DFT results

r2SCAN+rVV10 run on ordered Cd0.75Zn0.25Te in I-42m finished: formation energy from the elements = -0.52 eV per atom
r²SCAN run on Ti3VO6 in R3 finished: site magnetic moment (max.) = 1.79 Bohr magnetons, saturation magnetization = 0.11 T, absolute value of the spin polarization at EF = 100 %, energy of the lowest non-ferromagnetic order relative to the ferromagnetic state = 62 meV per magnetic atom
r²SCAN run on NiMn3Mo2N6 in R3m finished: formation energy from the elements = -0.49 eV per atom
HSE06 run on Lu2PaNbO8 in I-4 finished: formation energy from the elements = -3.51 eV per atom
r²SCAN run on CaGaAlSiN4 in P31, (0001) surface finished: surface energy γ = 1.94 J/m^2
r²SCAN run on Ta9Au2 in R-3m finished: crystallographic density Dx = 17.18 g/cc, signed distance to the hull of all other phases (positive above) = 170 meV atom⁻¹, cohesive energy = 6.99 eV per atom, density of states at the Fermi level = 1.13 per eV per atom
HSE06+D3 run on ZnTe in F-43m finished: net magnetic moment μ = 0.00 μB per atom
r²SCAN run on ZnRuF7 in Imma finished: site magnetic moment (max.) = 1.57 Bohr magnetons, saturation magnetization = 0.00 T, energy of the lowest non-ferromagnetic order relative to the ferromagnetic state = -2 meV per magnetic atom
r²SCAN run on Ti3Cu4Sn4 in I-42m finished: formation energy from the elements = -0.16 eV per atom
a hydrogen-like model (on r2SCAN+rVV10's band mass) run on CdZnSn2N4 in I-4, O on N's site (remark: a hydrogen-like estimate) finished: dopant donor level below the CBM = 0.01 eV, ionization energy of the deepest defect level, measured from the nearer band edge = 0.01 eV
r²SCAN run on BaMg3Al2Si2O10F2 in P-1 finished: formation energy from the elements = -3.35 eV per atom
r²SCAN run on Sr2Cu2ThS5 in C2/m, (100) surface finished: surface energy γ = 0.51 J/m^2
r²SCAN run on TiCoNi13Zn8GaAl6 in Amm2 (remark: the magnetic order is undecided) finished: net magnetic moment μ = 0.07 μB per atom
r2SCAN+rVV10 run on chalcopyrite CdSiP2 finished: mean atomic volume = 21.0 Å^3/atom
r2SCAN+D4 run on V3Te3I in P3m1 finished: crystallographic density Dx = 6.02 g/cc, signed distance to the hull of all other phases (positive above) = 57 meV atom⁻¹
r²SCAN run on TiHg in P4/nmm finished: formation energy from the elements = -0.09 eV per atom
evGW0 from r2SCAN run on Sr4SnO6 in R-3c finished: evGW0 direct band gap = 5.60 eV
the study of a defect (r2SCAN, against HSE06's band edges) run on Tl2CaTe2 in R-3m, hydrogen at an interstitial site (H_i) finished: energy of formation of the defect with the Fermi energy at the gap centre, in the growth limit that favours it = 1.50 eV
r²SCAN run on CeThSb2 in R-3m finished: mean atomic volume = 33.2 Å^3/atom
r²SCAN run on Zr3C2Te in P-3m1 finished: crystallographic density Dx = 7.10 g/cc, signed distance to the hull of all other phases (positive above) = 55 meV atom⁻¹, cohesive energy = 6.73 eV per atom, density of states at the Fermi level = 0.31 per eV per atom
r2SCAN+U+rVV10 run on Na2Li3Fe5O10 in Pna21, (010) surface finished: surface energy γ = 1.38 J/m^2
r²SCAN run on LiMgInTeO6 in R3 finished: crystallographic density Dx = 5.62 g/cc, signed distance to the hull of all other phases (positive above) = 35 meV atom⁻¹, cohesive energy = 4.40 eV per atom
r²SCAN run on InAlO3 in R3c, (01-15) surface finished: surface energy γ = 1.71 J/m^2
r²SCAN run on Na2LiNbO4 in P2/c finished: net magnetic moment μ = 0.00 μB per atom